LAK gives Zr4MoN3 [#194] a density of states within about 0.4 eV of the Fermi level of 0.530 states/eV per atom.
OFR2 predicts that Ti3W2Rh [#123] has a density of states within about 0.4 eV of the Fermi level of 0.991 states/eV per atom.